Computed values

amorphous Ga-Zn oxide (Ga:Zn = 1:1), O atom (bonded to 2 Ga and 1 Zn; 2.66 Å from the defect) at an O vacancy holding two H (charge +2; as one H on metal and a hydroxyl; the missing O was bonded to 2 Ga and 2 Zn; nearest metals Ga at 1.8 Å, Zn at 2.6 Å, Zn at 2.9 Å, Ga at 3.0 Å and Zn at 3.1 Å) / r2SCAN (remark: such values missed their lab check; a learned potential made the glass) / oxygen-17 quadrupolar coupling C_Q 6.16 MHz / asymmetry ηQ of the quadrupole coupling tensor 0.51
amorphous form of InGaZnO4, O atom (bonded to 2 In, 1 Ga and 1 Zn; 3.60 Å from the defect) at an O vacancy holding two H (charge +2; as one H on metal and a hydroxyl; the missing O was bonded to 2 In and 1 Ga; nearest metals Ga at 1.8 Å, In at 2.1 Å, In at 3.0 Å, Ga at 3.7 Å and Ga at 3.7 Å) / r2SCAN (remark: such values missed their lab check; a learned potential made the glass) / oxygen-17 quadrupolar coupling C_Q 2.98 MHz / asymmetry ηQ of the quadrupole coupling tensor 0.82
a-In–Ga–Zn–O with cation ratio In:Ga:Zn = 2:1:2, O atom (bonded to 2 Ga and 1 Zn at 1.79 to 1.98 Å), defect-free, quenched sample 3 / HSE06 on r2SCAN geometries (remark: such values missed their lab check; a learned potential made the glass) / oxygen-17 quadrupolar coupling C_Q 2.84 MHz
a-In–Ga–Zn–O with cation ratio In:Ga:Zn = 1:3:6, O atom (bonded to 1 Ga and 3 Zn at 1.90 to 2.09 Å), defect-free, quenched sample 3 / r2SCAN (remark: such values missed their lab check; a learned potential made the glass) / oxygen-17 quadrupolar coupling C_Q 3.14 MHz / asymmetry ηQ of the quadrupole coupling tensor 0.38
a-In–Ga–Zn–O with cation ratio In:Ga:Zn = 2:1:3, O atom (bonded to 2 In, 1 Ga and 1 Zn; 3.25 Å from the defect) at an O vacancy (charge +2; the missing O was bonded to 2 In, 1 Ga and 1 Zn; nearest metals In at 2.2 Å, Ga at 2.3 Å, In at 2.3 Å, Zn at 2.9 Å and Zn at 3.4 Å) / r2SCAN (remark: such values missed their lab check; a learned potential made the glass; includes a lasting rearrangement of the glass) / oxygen-17 quadrupolar coupling C_Q 1.71 MHz / asymmetry ηQ of the quadrupole coupling tensor 0.69
a-In–Ga–Zn–O with cation ratio In:Ga:Zn = 5:1:6, O atom (neighbours Zn at 1.95 Å (which has 4 O), Zn at 1.97 Å (4 O), Zn at 1.99 Å (4 O), Ga at 2.10 Å (4 O); 2.45 Å from the defect) at interstitial H (charge -1; as H on metal; nearest metals Ga at 1.6 Å, Ga at 2.4 Å, Zn at 2.4 Å, Zn at 2.9 Å and In at 3.2 Å) / r2SCAN (remark: such values missed their lab check; a learned potential made the glass; usually not the lowest form at this charge) / oxygen-17 quadrupolar coupling C_Q 1.14 MHz / asymmetry ηQ of the quadrupole coupling tensor 0.73
amorphous In-Ga-Zn oxide (In:Ga:Zn = 4:2:3), O atom (bonded to 2 In and 1 Zn; 3.81 Å from the defect) at interstitial H (charge -1; as a hydroxyl; nearest metals Zn at 2.3 Å, Ga at 2.5 Å, Zn at 2.6 Å, In at 2.8 Å and Zn at 2.9 Å) / r2SCAN (remark: such values missed their lab check; a learned potential made the glass; it may ionize in a larger cell; metals trap two of the electrons, and in HSE06 such forms are almost never as stable as charge +1; includes a lasting rearrangement of the glass) / oxygen-17 quadrupolar coupling C_Q 3.98 MHz / asymmetry ηQ of the quadrupole coupling tensor 0.60
amorphous In-Ga-Zn oxide (In:Ga:Zn = 1:2:1), O atom (bonded to 2 Ga and 1 Zn; 2.53 Å from the defect) at interstitial H (charge -1; as H on metal; nearest metals In at 1.8 Å, Ga at 2.2 Å, Ga at 2.7 Å, Zn at 3.1 Å and In at 3.1 Å) / LAK on r2SCAN geometries (remark: such values missed their lab check; a learned potential made the glass; usually not the lowest form at this charge) / oxygen-17 quadrupolar coupling C_Q 5.47 MHz
amorphous Ga-Zn oxide (Ga:Zn = 2:1), O atom (bonded to 1 Ga and 2 Zn at 1.79 to 1.89 Å), defect-free, quenched sample 1 / r2SCAN (remark: such values missed their lab check; a learned potential made the glass) / oxygen-17 quadrupolar coupling C_Q 5.00 MHz / asymmetry ηQ of the quadrupole coupling tensor 0.68
amorphous In-Ga-Zn oxide (In:Ga:Zn = 2:1:1), O atom (bonded to 2 In and 2 Zn; 2.56 Å from the defect) at interstitial H (charge -1; as H on metal; nearest metals Zn at 1.7 Å, Zn at 1.8 Å, In at 2.1 Å, In at 3.1 Å and In at 3.3 Å) / HSE06 on r2SCAN geometries (remark: such values missed their lab check; a learned potential made the glass; usually not the lowest form at this charge) / oxygen-17 quadrupolar coupling C_Q -3.72 MHz
amorphous Ga-Zn oxide (Ga:Zn = 5:1), O atom (bonded to 3 Ga; to 4 Ga without the defect; 2.32 Å from the defect) at an O vacancy (charge 0; the missing O was bonded to 2 Ga and 2 Zn; nearest metals Zn at 1.6 Å, Ga at 1.6 Å, Zn at 2.2 Å, Ga at 2.3 Å and Ga at 3.2 Å) / HSE06 on r2SCAN geometries (remark: such values missed their lab check; a learned potential made the glass) / oxygen-17 quadrupolar coupling C_Q 5.63 MHz
amorphous In-Ga-Zn oxide (In:Ga:Zn = 4:1:1), O atom (bonded to 3 In; 2.68 Å from the defect) at an O vacancy (charge +2; the missing O was bonded to 4 In; nearest metals In at 2.2 Å, In at 2.2 Å, In at 2.7 Å, In at 3.4 Å and In at 3.7 Å) / HSE06 on r2SCAN geometries (remark: such values missed their lab check; a learned potential made the glass; includes a lasting rearrangement of the glass) / oxygen-17 quadrupolar coupling C_Q 5.09 MHz